LaSc<sub>3</sub>H<sub>4</sub>I<sub>8</sub> (Imm2) was studied in HSE06+D3, where its energy relative to the composition-weighted average of LaHI<sub>2</sub> and ScHI<sub>2</sub> in their P63/mmc forms equals 27.80 meV per atom.